DFT results

We ran PBEsol ΔSCF on r2SCAN+rVV10 geometries on a surface Ru atom (bonded to H and 9 Ru; level with the adsorbate-free surface's top heavy atom; one of 2 alike) beside the adsorbed product of the step BH3 → BH2* + H* on clean Ru(0001) surface (coverage 0.99 per nm²) (remark: its lab check passed, but had no case like this; the product may have lower forms) and found that its BE(Ru 3d5/2) relative to the Fermi edge with single-line experimental calibration is 279.72 eV and its XPS chemical shift of Ru 3d5/2 from the substrate component is -0.28 eV.
We ran RPBE ΔSCF on r2SCAN+rVV10 geometries on a surface Ru atom (bonded to 6 Al and 4 Ru, and to Si and Br of the adsorbate; 0.2 Å above the adsorbate-free surface's top heavy atom) beside reacted SiBr4 (split into BrSi (on Ru), 2 × Br (on Al and Ru) and Br (on Ru)) on clean RuAl(110) slab (coverage 1.00 per nm²) (remark: its lab check passed, but had no case like this; its calibration, in a metal, may not carry over; other products may be lower) and found that its BE(Ru 3d5/2) relative to the Fermi edge with single-line experimental calibration is 279.09 eV.
When a Ru atom (in C8H10O2Ru; bonded to 6 C, and to O of the surface) of the adsorbed product of the step Ru(dmbd)(CO)3 → Ru(dmbd)(CO)2* + CO (dmbd = 2,3-dimethylbutadiene) on hydroxylated α-Al2O3(0001), with 15.3 bridging OH per nm² (coverage 0.73 per nm²) is calculated with PBEsol ΔSCF on r2SCAN+rVV10 geometries (remark: its lab check passed, but had no case like this; its calibration, in a metal, may not carry over; the product may have lower forms; less sure for a transition metal in a compound), the binding energy E_b of the ruthenium 3d5/2 level with respect to the vacuum level of the surface without adsorbates (calibrated to one measured line) is 285.63 eV.